DFT results

rev-vdW-DF2//r2SCAN+rVV10 run on bare TiN(100), reaction Zr(NMe2)4 → C8H23N4Zr* + H* (by C-H scission, on the surface's metal atoms; Zr(NMe2)4 = tetrakis(dimethylamido)zirconium) at a full inhibitor layer of butanethiol (bound by BuSH → C4H9S* + ½ H2; 5.6 per nm²), 1.78 nm² cell (remark: not checked against measurements; from a constrained structure, not a true saddle; the inhibitors move aside, over an unknown barrier; the reference layer relaxed to a lower form) finished: transition-state energy referenced to the reactants at infinite separation = 4.69 eV, energy barrier with respect to the adsorbed state = 5.18 eV, ETS(inhibited) − ETS(uninhibited), each at its best site = 6.41 eV
ωB97M-V/SMD//B3LYP-D4 with no outer waters run on [Cu(C₁₀H₁₂N₂O₈)(H₂O)]³⁻ in aqueous solution, distorted trigonal bipyramidal, singlet, ligand bound by 2 amine N and 2 carboxyl O; ligand, in any protonation state: ethylenediaminetetraacetate finished: IAO partial charge of Cu = 0.69 e, intrinsic atomic orbital charge on the ethylenediaminetetraacetate ligand = -3.58 e, IAO charge on the water ligand = -0.11 e, highest IAO charge on any H atom = 0.376 e
RPBE//r2SCAN+rVV10 run on Ge(001) surface with a 2×1 surface unit cell and H termination, neutral Sn atom on Ge's site, periodic surface cell, 1.28 nm² (remark: r2SCAN+rVV10 missed its lab check) finished: layer-9-to-top-layer segregation energy, negative values favour segregation = -0.10 eV, E_seg, 9th → 2nd layer (negative if favorable) = -0.08 eV, E(layer 3, between dimer rows) − E(layer 9) = -0.18 eV, segregation energy to the 3rd atomic layer from the 9th, under a dimer row (negative = energetically favored) = 0.08 eV, E_seg, 9th → 4th layer, between dimer rows (negative if favorable) = -0.12 eV, energy change on moving the atom from the ninth to the fourth layer, beneath a dimer row = 0.10 eV
r2SCAN+rVV10 run on one HF molecule on free-standing monolayer h-BN with a triangular nine-atom hole (six B and three N) whose 9 rim atoms each carry one H, in its physisorption well on the way out finished: center-of-mass distance from the midplane of the sheet = 1.73 Å, lateral center-of-mass offset from the defect center = 1.39 Å, angle between the line from the molecule's F to its H and the normal that points away from the sheet = 120 degrees, Bader charge of the molecule = -0.07 e, shortest interatomic distance between the molecule's hydrogen and the sheet's nitrogen = 1.75 Å, F-H bond length in the molecule = 0.964 Å
r2SCAN+rVV10 run on α-phase Al₂O₃(0001) surface after hydroxylation, with an areal density of bridging OH of 15.3 nm⁻², reaction O-H* + SiMe2(NMe2)2 → O-SiMe2(NMe2)* + HNMe2 (first ligand exchange), periodic surface cell, 1.37 nm² finished: transition-state interatomic distance of the H–N bond made in the reaction = 1.04 Å, transition-state interatomic distance of the Si–O bond made in the reaction = 2.28 Å, R(O-H) in the transition-state geometry, bond broken = 1.97 Å, R(Si-N) in the transition-state geometry, bond broken = 1.90 Å, lower bound on ν‡ (imaginary mode, absolute value) = 112 1/cm
HSE06 ΔSCF on r2SCAN+rVV10 geometries run on bare amorphous InGaZnO4, C atom (bonded to 2 H and C, and to Ga of the surface) of intact adsorbed (3-dimethylaminopropyl)dimethylindium, coverage 0.86 per nm² (remark: not checked against measurements; one small patch, and a learned potential made the glass; partly dissociated, with a bond stretched by over 18%; at best metastable, as a reacted form is lower) finished: core-level C 1s binding-energy shift (relative to C bonded to 2 H, C and In in gaseous InMe2(dmp)) = 0.51 eV
r2SCAN on r2SCAN+rVV10 geometries run on hydroxylated m-HfO₂(1̄11) with terminal and bridging OH coverages of 2.3 and 2.3 nm⁻², O atom (bonded to C, and to Hf of the surface; O-C 1.18 Å, O-surface Hf 2.43 Å) of intact adsorbed CoCp(CO)2, adsorbed at a surface density of 0.76 × 10¹⁴ per cm² (remark: a bond of the surface opens; less sure, as electrons probably drifted into a level that the hole pulls down) finished: Bader atomic charge q(O) in the core-hole final state, hole charge counted = -0.75 e, Bader electrons gained by the adsorbate upon core-hole creation (overestimates the charge transfer) = 0.22
RPBE on r2SCAN geometries run on Mg (space group P63/mmc), inclusion of four cubically stacked layers on (0001), both faces together (remark: not checked against measurements) finished: fault energy per unit area = 74.0 mJ/m²
r2SCAN-D4//ωB97X-D3(BJ) run on gaseous Al(OAc)3, name: tris(acetato)aluminium (remark: not checked against measurements; the ion is at best metastable) finished: EA (adiabatic, to the rearranged anion) = -0.45 eV, anion vertical detachment energy (after anion rearrangement) = 2.22 eV
HSE06 on r2SCAN geometries run on amorphous InGaZnO_x (In/Ga/Zn molar ratio 4/1/1), O atom (bonded to 2 In and 1 Ga; 3.78 Å from the defect) at interstitial H (charge +1; as a hydroxyl; nearest metals In at 2.7 Å, In at 2.7 Å, In at 2.8 Å, In at 3.0 Å and In at 3.1 Å) (remark: such values missed their lab check; a learned potential made the glass; the structure isn't a minimum in HSE06; includes a lasting rearrangement of the glass) finished: NQCC C_Q for ¹⁷O = 4.22 MHz
r2SCAN run on gallium zinc oxide (amorphous, 1 Ga per 5 Zn), O atom (bonded to 1 Ga and 2 Zn; 3.26 Å from the defect) at an O vacancy (charge 0; the missing O was bonded to 4 Zn; nearest metals Zn at 1.4 Å, Zn at 1.9 Å, Zn at 1.9 Å, Ga at 3.3 Å and Zn at 3.5 Å) (remark: not checked against measurements; a learned potential made the glass; with the core hole its sign may differ) finished: O 1s BE shift (initial state only) vs. mean O BE of the defect-free film = -0.25 eV, O 1s BE shift (initial state only, same atom, defective minus pristine) = -0.21 eV
r2SCAN-D4//ωB97X-D3(BJ) run on the gas-phase ion-pair formation e⁻ + ScCl3(NCMe) → ScCl3⁻ + MeCN⁺ + e⁻, NCMe: acetonitrile (remark: not checked against measurements) finished: thermochemical threshold at 0 K = 11.23 eV